compound	case	theory	remark	net Bader charge of the indium atom under attack [e]	AIM charge on the departing oxygen atom [e]
amorphous In2O3	reaction In-O + H2O → In-OH + H-O of one molecule with one In-O bond, at one 2.23 Å bond picked as typical, with the attacked In bonded to 6 O, and the leaving O to 4 In at angles of 101°, 103° and 114° to the bond, before the molecule comes	r2SCAN+rVV10	a learned potential made the glass	1.95	-1.26